First-principles data

Task: estimate the transition-state theory on HSE06//r2SCAN+rVV10 with r2SCAN+rVV10's prefactor result for an isolated Pt adatom on a 1T-PtSe2 monolayer (remark: the same calculation in r2SCAN+rVV10 missed its lab check on barriers).
Answer: jump rate per path along the easiest diffusion direction at 25 °C 3.3e+10 s⁻¹

Task: estimate the r²SCAN result for mode I cleavage on (100) in Cu3Pd (space group Pm-3m, no. 221) (Cu₃Au-type, interplanar spacing 1.84 Å at the cut, Cu layer exposed on one fracture surface, Cu/Pd mixed layer on the other).
Answer: tensile stress across the cleavage plane when rigidly opened by 0.15 Å 12.2 GPa, tensile stress across the cleavage plane when rigidly opened by 0.3 Å 19.4 GPa, tensile stress across the cleavage plane when rigidly opened by 0.45 Å 22.7 GPa, tensile stress across the cleavage plane when rigidly opened by 0.6 Å 23.5 GPa, tensile stress across the cleavage plane when rigidly opened by 0.8 Å 22.1 GPa and tensile stress across the cleavage plane when rigidly opened by 1.05 Å 18.4 GPa

Q: What does RPBE//rev-vdW-DF2 give for the reaction MoH2Cp2* → MoHCp2* + H* on Si-terminated tetragonal MoSi2(112) precovered with 6.1 Cl per nm² (1.65 nm² surface supercell) (remark: the surface itself rearranges; includes a transfer of charge that depends on the cell, and is probably overstated; the layer rearranges into a higher form than its reference, and a lower one may exist; the search may have missed a lower arrangement of the layer; may include a further rebuilding of the surface; getting through the layer probably has a higher barrier)?
A: The activation energy from the adsorbed reactant is 2.26 eV.

Q: What does r²SCAN give for a Ga atom (bonded to 4 O; 3.40 Å from the defect) at an O vacancy with one H 2.5 Å away (charge -1; as H on metal; the missing O was bonded to 2 In and 2 Zn; the metals nearest to the vacant site are In at 1.7 Å, Zn at 1.8 Å, In at 2.1 Å, Zn at 2.3 Å and Ga at 3.4 Å) in a-InGaZnO4 (low density, 5.24 g/cc) (remark: not checked against measurements; a learned potential made the glass; it may ionize in a larger cell; metals trap two of the electrons, and in HSE06 such forms are almost never as stable as charge +1; without the cell's charged background, about 0.2 eV higher per unit of positive charge; with the core hole its sign may differ)?
A: The Ga 1s BE shift (initial state only) vs. mean Ga BE of the defect-free film is 0.03 eV and the initial-state Ga 1s core-level shift (CLS) from the same atom's binding energy in the pristine structure is -0.14 eV.